First-principles data

rev-vdW-DF2//r2SCAN+rVV10 gives the reaction O-H* + Hf(NEtMe)4 → O-Hf(NEtMe)3* + HNEtMe (Hf(NEtMe)4 = tetrakis(ethylmethylamido)hafnium) at a full inhibitor layer of acetic acid (bound by AcOH + OH* → C2H3O2* + H2O; 3.4 per nm²), less one molecule per cell, on OH-terminated amorphous SiO₂ (4.1 OH nm⁻²) (surface cell area 1.45 nm²) (remark: not checked against measurements; from a constrained structure, not a true saddle; one patch of a glass that a learned potential made; the slab has a lower form) a transition-state energy relative to the separated reactants of -0.69 eV and an activation barrier relative to the adsorbed state of 0.11 eV.